Calculated properties

| Crystal | Space group | Method | Remark | net magnetic moment μ [μ_B/atom] |
|---|---|---|---|---|
| Hf<sub>5</sub>Ca<sub>3</sub>C<sub>5</sub>O<sub>3</sub> | R3m | r2SCAN | the magnetic order is undecided | 0.02 |
| ZrTiTaW2C5 | No. 156 | r2SCAN | - | 0.00 |
| Li15CrO8 | Cm | r2SCAN | - | 0.00 |
| AlZn<sub>2</sub>CuSe<sub>4</sub> | I-42m | r2SCAN | - | 0.00 |
| V3O7 | P21/c | r2SCAN+D4 | the magnetic order is undecided | 0.10 |
| ThBe<sub>4</sub>N<sub>4</sub> | P4/nbm | r2SCAN | - | 0.00 |
| Sr<sub>2</sub>Sb | I4/mmm | r2SCAN+rVV10 | - | 0.00 |
| MnCo10B3 | Fm-3m | r2SCAN | - | 1.24 |
| AlB3O6 | P21/c | r2SCAN+rVV10 | - | 0.00 |
| PrC12Br2 | C2/m | r2SCAN+rVV10 | 4f moments left out | 0.00 |
| Be<sub>2</sub>TaC<sub>2</sub> | P-3m1 | r2SCAN | - | 0.00 |
| SrCa2SnTe4 | I4/mmm | r2SCAN | - | 0.00 |
| CoBa<sub>2</sub>SbO<sub>6</sub> | P-6m2 | r2SCAN+U | - | 0.00 |
| Ta<sub>8</sub>RbB<sub>2</sub>Te<sub>8</sub> | Cm | r2SCAN | - | 0.00 |
| ZrHf<sub>4</sub>C<sub>4</sub> | I4/m | r2SCAN | - | 0.00 |
| Ir<sub>3</sub>Fe<sub>13</sub> | P4/mmm | r2SCAN | - | 2.42 |